| Formula | Space group | Case | lab value | Functional | Remark | Result |
|---|---|---|---|---|---|---|
| ordered InAl0.5Ga0.5Te3 | P1, No. 1 | - | - | r2SCAN | - | directional harmonic mean hole mass ⟨1/mh*⟩⁻¹ 0.312 m_0; Voigt–Reuss–Hill shear modulus 14.48 GPa; Young's modulus (Voigt–Reuss–Hill average) 36.15 GPa; Voigt-Reuss-Hill Poisson ratio ν_VRH 0.248; polycrystalline P-wave velocity 2.879 km/s |
| CoTa2 | I4/mcm, No. 140 | under biaxial strain of +2% in the (110) plane | - | r2SCAN | doubtful: the average over energy may be far from the value at the Fermi level itself, and can even change the other way | N(E) within ~0.2 eV of EF 0.863 states/eV per atom |
| α-GaAgO2 | - | - | band gap = 2.38 eV (α, delafossite) | HSE06 | - | calculated bandgap 2.03 eV |
| PbMo3 | Pm-3n, No. 223 | - | - | WC | - | N(E) within ~0.2 eV of EF 0.634 states/eV per atom |